DFT results

| Formula | Symmetry | System | Functional | Remark | Result |
|---|---|---|---|---|---|
| ZnInGaO₄ (IGZO) | R3m | point defect Sr_Zn, ordered model, neutral, 1e20 defects/cm³ | r2SCAN + T-matrix and Boltzmann transport | this method missed its lab check; the real, disordered material conducts heat much less well | lattice thermal conductivity perpendicular to the c axis at room temperature 17.8 W/m·K; c-axis lattice thermal conductivity κL at room temperature 11.2 W/m·K |
| baddeleyite-type hafnium dioxide | - | point defect Co_Hf, charge -2, 3 unpaired electrons, no free-carrier scattering, 1e20 defects/cm³, averaged over directions | HSE06 (partly with r2SCAN force constants) + T-matrix and Boltzmann transport | the same calculation in r2SCAN missed its lab check on dopants that give free carriers; the defect's scattering is probably a little low; leaves out scattering by the defect's spin or reorientation; the host's anharmonic force constants fit less well than usual | κph at room temperature for a 20 nm phonon-boundary scattering length 4.87 W/m·K; κph at room temperature for a 100 nm phonon-boundary scattering length 7.30 W/m·K; κph at room temperature for a 1000 nm phonon-boundary scattering length 10.0 W/m·K |